Simulation summary

Task: estimate the PBEsol result for CuSbS in Pmn21.
Answer: lowest optical phonon at the zone centre (negative if imaginary) 61.44 cm⁻¹

Task: estimate the MACE-MPA-0 (machine-learned potential) result for Ag2Cu2InSn in I4mm.
Answer: lowest optical phonon at the zone centre (negative if imaginary) 54.23 cm⁻¹

Task: estimate the PET-MAD-S 1.6+D3(BJ) (machine-learned potential) result for HfTi2S6 in P-31m (-0.5% biaxial strain in the (0001) plane).
Answer: lowest optical phonon at the zone centre (negative if imaginary) 79.72 cm⁻¹

Q: What does HSE06 give for MnHfCl6 in R-3?
A: The lowest optical phonon at the zone centre (negative if imaginary) is 83.04 cm⁻¹.

Task: estimate the r2SCAN+D3(BJ) result for Zr3TiP2S4 in Pm.
Answer: lowest optical phonon at the zone centre (negative if imaginary) 102.1 cm⁻¹

Q: What does rVV10 give for zirconium ditelluride (ZrTe2) in R-3m (+0.5% biaxial strain in the (0001) plane)?
A: The lowest optical phonon at the zone centre (negative if imaginary) is 94.33 cm⁻¹.

Task: estimate the PET-OMat-S (machine-learned potential) result for CrCu5 in Cmmm (on the lattice of CrRh5).
Answer: lowest optical phonon at the zone centre (negative if imaginary) 117.5 cm⁻¹

Q: What does r2SCAN give for Mg2Ni4AsP3 in Amm2 (+3.6% shear strain between [100] and [001])?
A: The lowest optical phonon at the zone centre (negative if imaginary) is 80.41 cm⁻¹.

Task: estimate the r2SCAN+D3(BJ) result for Be4Si3CN8 in C2.
Answer: lowest optical phonon at the zone centre (negative if imaginary) 199.9 cm⁻¹, mean electronic relative permittivity 4.290 and long-wavelength refractive index (mean over directions) 2.071

Q: What does r2SCAN+D3(BJ) give for BaMgBiF in P4/nmm (-1% biaxial strain in the (001) plane)?
A: The lowest optical phonon at the zone centre (negative if imaginary) is 62.77 cm⁻¹, the mean electronic relative permittivity is 7.099 and the long-wavelength refractive index (mean over directions) is 2.664.

Q: What does HSE06 give for BaTi2Ir2 in I4/mmm?
A: The lowest optical phonon at the zone centre (negative if imaginary) is 89.83 cm⁻¹.

Q: What does MACE-MPA-0 (machine-learned potential) give for Au6As2O6SeS in R3?
A: The lowest optical phonon at the zone centre (negative if imaginary) is 27.89 cm⁻¹.

Q: What does PBEsol give for Pt2AgAu5 in I4/mmm (-2% uniaxial strain along [110])?
A: The lowest optical phonon at the zone centre (negative if imaginary) is 58.25 cm⁻¹.

Q: What does PBEsol give for KIn2ClBr2 in I4/mmm?
A: The lowest optical phonon at the zone centre (negative if imaginary) is 15.30 cm⁻¹, the mean electronic relative permittivity is 5.449 and the long-wavelength refractive index (mean over directions) is 2.334.

Task: estimate the HSEsol result for Nb2CrMn in Fm-3m (remark: doubtful: a missing or small moment may come from starting with too little spin, or none).
Answer: lowest optical phonon at the zone centre (negative if imaginary) 246.6 cm⁻¹

Task: estimate the PBEsol result for Ti4SiSn in C2/m.
Answer: lowest optical phonon at the zone centre (negative if imaginary) 139.5 cm⁻¹, electron-phonon coupling constant λ 0.349 and electrons' mean free path at 300 K 3.845 nm